[DFT-LDA] hexagonal GaInO₃ (space group P6₃/mmc), ε_[0001] = -1.5%, uniaxial: hole mass (harmonic mean over directions) = 1.532 m_e
[PET-OMAD-S (machine-learned potential)] cesium copper bromide CsCu₂Br₃ (space group Cmcm), under uniaxial strain of +1% in the [010] direction, other dimensions fixed: energy relative to the unstrained cell = 0.122 meV/atom, uniaxial stress, positive in tension = 0.136 GPa
[SevenNet-0 (machine-learned potential)] ZnHgSeTe (space group Pmm2): lowest optical phonon at the zone centre (negative if imaginary) = 34.30 cm⁻¹
[SevenNet-0 (machine-learned potential)] Sc2Ge2S5 (space group P-3m1) (remark: doubtful: it includes the strain energy of another functional's geometry): formation energy = -1.1 eV per atom